First-principles data

PrIr2B2 (Fddd) by DFT (r2SCAN) => abs. cross section per particle volume (small sphere in water, 400–700 nm) 11 μm²/μm³, abs. cross section per particle volume (small sphere in water, 700–1350 nm) 9.7 μm²/μm³
cubic Cu3MgFe4O12 (Im-3, No. 204) by r2SCAN+U => abs. cross section per particle volume (small sphere in water, 400–700 nm) 15 μm²/μm³, abs. cross section per particle volume (small sphere in water, 700–1350 nm) 8.4 μm²/μm³
hexagonal Zr2Fe3Co (P63/mmc, No. 194) by DFT (r2SCAN) => abs. cross section per particle volume (small sphere in water, 400–700 nm) 13 μm²/μm³, abs. cross section per particle volume (small sphere in water, 700–1350 nm) 3.5 μm²/μm³
tetragonal ZrNi2Pt (I-4m2, No. 119) by DFT (r2SCAN) => abs. cross section per particle volume (small sphere in water, 400–700 nm) 9.5 μm²/μm³, abs. cross section per particle volume (small sphere in water, 700–1350 nm) 4.5 μm²/μm³